SiO2 on polar GaN surfaces, Ga dangling bond (backed by three N) with Si in place of the Ga (charge +2; 1.3 Å into the GaN from the interface at the Ga face (0001) of GaN; nearest its centre are Si at 0.0 Å, N at 1.7 Å and N at 1.7 Å) in a stack | PBEsol on HSE06 geometries (remark: atoms' shifts narrowly missed their lab check; one small model of the interface) | change in N 1s binding energy on introducing the defect (initial-state model, 2-atom average for the lower-valued of 2 kinds of site 1.7 Å from the defect centre) 1.64 eV | change in N 1s binding energy on introducing the defect (initial-state model, single atom, higher in value of 2 kinds of site 1.7 Å from the defect centre) 1.79 eV | N 1s ΔBE due to the defect (initial state, single atom, r = 2.6 Å from the defect centre) 1.19 eV | defect-induced Ga 2p BE shift without final-state effects (mean of 2 atoms 2.8 Å from the defect center) 1.23 eV | Ga 2p ΔBE due to the defect (initial state, single atom, r = 2.9 Å from the defect centre) 1.29 eV | defect-induced ΔEB(Ga 2p) (initial state, one atom 3.2 Å from the defect center, lower of 2 distinct values there) 1.02 eV
GaN(0001) with an overlayer of HfO2, N dangling bond (backed by three Ga) (charge 0; spin moment 1 μB; 1.2 Å into the GaN from the interface at the N face (000-1) of GaN; nearest its centre are N at 0.0 Å, Ga at 1.9 Å and Ga at 2.0 Å) in a stack | PBEsol on HSE06 geometries (remark: atoms' shifts narrowly missed their lab check; one small model of the interface) | N 1s ΔBE due to the defect (initial state, single atom, r = 0.0 Å from the defect centre) 0.20 eV | Ga 2p ΔBE due to the defect (initial state, single atom, r = 1.9 Å from the defect centre) -0.13 eV | defect-induced ΔEB(Ga 2p) (initial state, one atom 2.0 Å from the defect center, lower of 2 distinct values there) -0.10 eV | change in Ga 2p binding energy on introducing the defect (initial-state model, single atom, higher in value of 2 kinds of site 2.0 Å from the defect centre) -0.04 eV | defect-induced ΔEB(N 1s) (initial state, one atom 3.0 Å from the defect center, lower of 2 distinct values there) 0.00 eV | initial-state ΔBE(N 1s) due to the defect (avg. of 2 atoms, higher ΔBE of 2 site types 3.0 Å from defect center) 0.10 eV
SiO2 on polar Al0.25Ga0.75N surfaces, Ga dangling bond (backed by three N) with Si in place of the Ga (charge +2; 1.6 Å into the Al0.25Ga0.75N from the interface at the metal face (0001) of Al0.25Ga0.75N; nearest its centre are Si at 0.0 Å, N at 1.7 Å and N at 1.7 Å) in a stack | PBEsol on HSE06 geometries (remark: atoms' shifts narrowly missed their lab check; one small model of the interface) | N 1s ΔBE due to the defect (initial state, single atom, r = 3.6 Å from the defect centre) 0.68 eV | defect-induced ΔEB(N 1s) (initial state, one atom 3.7 Å from the defect center, lower of 2 distinct values there) 0.73 eV | change in N 1s binding energy on introducing the defect (initial-state model, single atom, higher in value of 2 kinds of site 3.7 Å from the defect centre) 0.81 eV
Si3N4/Si(001) interface, interstitial H (charge +1; 2.2 Å into the Si from the interface; nearest its centre are H at 0.0 Å, Si at 1.6 Å and Si at 1.8 Å) in a stack | PBEsol on HSE06 geometries (remark: atoms' shifts narrowly missed their lab check; one small model of the interface) | N 1s ΔBE due to the defect (initial state, single atom, r = 3.7 Å from the defect centre) 0.43 eV | Si 2p ΔBE due to the defect (initial state, single atom, r = 3.8 Å from the defect centre) 0.30 eV | N 1s ΔBE due to the defect (initial state, single atom, r = 3.8 Å from the defect centre) 0.35 eV | Si 2p ΔBE due to the defect (initial state, single atom, r = 3.9 Å from the defect centre) 0.42 eV
amorphous Al2O3 between TiN(001) electrodes with 5.2 more O per nm², N on O's site (1.9 Å into the amorphous Al2O3 from the electrode's outer plane; nearest its centre are N at 0.0 Å, Ti at 1.8 Å and Al at 1.8 Å) in a stack | PBEsol on r2SCAN geometries (remark: atoms' shifts narrowly missed their lab check; one small model of the interface; the stack has a lower, rebuilt form) | defect-induced N 1s BE shift without final-state effects (mean of 2 atoms 3.0 Å from the defect center) -0.12 eV | defect-induced ΔEB(O 1s) (initial state, one atom 3.1 Å from the defect center, lower of 2 distinct values there) -0.14 eV | change in O 1s binding energy on introducing the defect (initial-state model, single atom, higher in value of 2 kinds of site 3.1 Å from the defect centre) -0.05 eV | N 1s ΔBE due to the defect (initial state, single atom, r = 3.1 Å from the defect centre) -0.16 eV | defect-induced O 1s BE shift without final-state effects (mean of 2 atoms 3.2 Å from the defect center) -0.03 eV | defect-induced Ti 2p BE shift without final-state effects (mean of 2 atoms 3.4 Å from the defect center) -0.04 eV
monoclinic ZrO2(010) between TiN(001) electrodes with 5.5 more O per nm², interstitial H (3.3 Å into the electrode from the electrode's outer plane; nearest its centre are H at 0.0 Å, Ti at 1.8 Å and Ti at 1.8 Å) in a stack | PBEsol on r2SCAN geometries (remark: atoms' shifts narrowly missed their lab check; one small model of the interface; a lower structure may be missing) | defect-induced N 1s BE shift without final-state effects (mean of 3 atoms 3.5 Å from the defect center) -0.02 eV